crystal & system & functional & remark & average bond length around S [Å] & shortest S nearest-neighbor distance [Å] & maximum S–ligand bond length [Å] & distance of S from the ideal lattice position [Å] & mag. moment/dopant [Bohr magnetons] & average nearest-neighbor distance of the replaced atom in the undoped crystal [Å] \\
\hline
AlN (P63mc) with S on 1.39% of the N sites (6.7×10²⁰ cm⁻³) & periodic array of neutral dopants, at the undoped r2SCAN lattice, site symmetry m & DFT (r2SCAN) & not checked against measurements & 2.243 & 2.209 & 2.304 & 0.10 & 1 & 1.891 \\